When hexagonal MoP (+1% (11-20) biaxial strain) is calculated with r²SCAN, the ε_⊥ (normal to the (11-20) plane) is -0.721 %.
We ran r²SCAN on Zr2HfPdSi4 in Pm (+3.6% uniaxial strain along [100]) and found that its a is 5.341 Å, its b-axis lattice constant is 3.725 Å, its c-axis lattice parameter is 6.921 Å, its density ρ is 7.005 g/cm^3, its average distance from each atom to its closest neighbor is 2.569 Å and its shortest Zr nearest-neighbour distance is 2.711 Å.
When CaK2Se2 in P-3m1 is calculated with GGA-PBEsol, the electron effective mass m* is 0.25 m0.
When Ta5Hf2 in I4/mmm is calculated with GGA-PBEsol, the mean atomic volume is 18.7 Å^3/atom.
We ran vdW-DF on tetragonal ZrIr2Au in P4/mmm (under uniaxial strain of -2% in the [001] direction) and found that its calculated band gap is 0.00 eV.
When orthorhombic CoCu3 in Cmmm is calculated with optPBE-vdW, the magnetic moment per atom is 0.31 μ_B/atom.
When rhombohedral PtAu2AgIn2 in R3m is calculated with WC, the D(E) averaged from about 0.2 eV below to about 0.2 eV above E_F is 0.392 states/eV per atom.
When tetragonal MnPd5Bi in P4/mmm (magnetic configuration: parallel) is calculated with GAM, the magnetic moment per atom is 0.67 μ_B/atom.
We ran r²SCAN on orthorhombic Ca2Bi2S7 in Imma and found that its mean atomic volume is 25.2 Å^3/atom.
We ran PET-OMAD-S (machine-learned potential) on tetragonal AgAlTiSe4 in I-4 and found that its Voigt–Reuss–Hill shear modulus is 11.53 GPa, its E_Hill is 30.26 GPa, its C11 is 36.13 GPa, its C12 is 14.86 GPa, its C13 is 25.83 GPa and its C33 is 48.42 GPa.
We ran WC on tetragonal ZrSiS4 in I41/amd and found that its calculated direct gap E_g,dir is 1.573 eV.
We ran GGA-PBEsol on monoclinic InGaB2As4 in Cm (remark: without LO-TO splitting) and found that its ω_max(Γ) is 618 1/cm.
We ran r2SCAN+D3(BJ) on HfTa2VS8 in P2/m and found that its D(E) averaged from about 0.4 eV below to about 0.4 eV above E_F is 0.353 states/eV per atom, its spin polarization ratio near the Fermi energy is 40.83 % and its largest local spin magnetic moment μ_spin is 1.681 μB.
We ran GGA-PBEsol on rhombohedral La6IrO12 in R-3 ((0001) in-plane biaxial strain of +3%, no out-of-plane cell relaxation) and found that its largest local spin magnetic moment μ_spin is 1.541 μB, its median optical transition energy is 5.914 eV, its strain energy E_s is 23.47 meV per atom and its mean in-plane stress σ_∥ (positive = tensile) is 7.699 GPa.
We ran MACE-MPA-0 (machine-learned potential) on tetragonal Ti5Ta4Pt in P4/mmm and found that its Voigt–Reuss–Hill shear modulus is 26.42 GPa, its E_Hill is 74.60 GPa, its C11 is 168.6 GPa, its C12 is 146.2 GPa, its C13 is 127.3 GPa and its C33 is 144.9 GPa.
When Ag3VF7 in Cm is calculated with GGA-PBEsol, the calculated band gap is 0.00 eV.